DFT results

## orthorhombic Fe7Pt (Pmmm)
EAM (force field) results
Hill shear modulus: 86.45 GPa
VRH Young's modulus: 226.7 GPa
Voigt-Reuss-Hill Poisson ratio ν_VRH: 0.311
v_L (polycrystal): 5.488 km/s
polycrystalline transverse sound velocity: 2.874 km/s
Debye temperature (elastic): 422.6 K